Computed values

crystal	symmetry	case	functional	remark	a_iso(²⁷Al) [MHz]	b(²⁷Al) = (A_∥ − A_iso)/2 [MHz]
wurtzite AlN	P63mc	B on Al's site next to Zr on Al's site, charge 0, spin 1/2, about C1 symmetry, nucleus: Al with 4 N at 1.85 to 1.90 Å, 3.25 Å from the atom with the most spin	r2SCAN on HSE06 geometries	the isotropic part lacks core polarization	35.6	1.90
theta-Al2O3	#12	(Hf_Al–Mg_Al) defect complex, charge -1, spin 1/2, on the Al site with 6 O at a mean 1.93 Å and the Al site with 6 O at a mean 1.93 Å, about C1 symmetry, nucleus: Al with 4 O at 1.75 to 1.79 Å, 3.0 Å from the atom with the most spin	HSE06 hybrid DFT	the isotropic part lacks core polarization	17.0	6.12